[PBE+D3(BJ)] WMoTe4 (space group P21/m), neutral Te vacancy (site 4 of 4), 24-atom cell: electronic density of states near the Fermi level (within about 0.4 eV) = 0.353 states/eV per atom
[HSE06@PBE] GaInSSe (space group R3m), sheet, 2 layers (remark: doubtful): ionisation energy = 6.3 eV
[mBJ] cesium hexaiodostannate(IV) (space group Fm-3m): calculated band gap = 0.6 eV
[HSE06 hybrid DFT] Sn2Zr2S5Se3, sheet (remark: doubtful): CBM depth below vacuum = 6.0 eV